[r²SCAN] Ti2Ru3RhAl2 (P4/mmm): electronic density of states near the Fermi level (within about 0.2 eV) = 0.293 states/eV per atom
[LDA] HfTiCoNi (No. 38): electronic density of states near the Fermi level (within about 0.2 eV) = 0.857 states/eV per atom, mean Fermi speed = 2.567 10⁵ m/s
[LDA (VWN)] Ta2WSi6 (C222): electronic density of states near the Fermi level (within about 0.2 eV) = 0.284 states/eV per atom
[MS1] W2GaC (No. 194): electronic density of states near the Fermi level (within about 0.2 eV) = 0.515 states/eV per atom
[r²SCAN] V2MoCu (No. 123): electronic density of states near the Fermi level (within about 0.2 eV) = 0.996 states/eV per atom, mean Fermi speed = 2.775 10⁵ m/s
[PBEsol] HfTiNbC3 (No. 107): electronic density of states near the Fermi level (within about 0.2 eV) = 0.264 states/eV per atom, GH = 205.4 GPa, Young's modulus (Voigt–Reuss–Hill average) = 493.5 GPa, elastic tensor component C11 = 539.9 GPa, elastic tensor component C12 = 171.5 GPa, elastic tensor component C13 = 112.8 GPa
[mTASK] WFe3Si2 (P4/mmm), -0.75% uniaxial strain along [100]: electronic density of states near the Fermi level (within about 0.2 eV) = 0.370 states/eV per atom
[LDA] Nb6IrSn (No. 200): electronic density of states near the Fermi level (within about 0.2 eV) = 1.132 states/eV per atom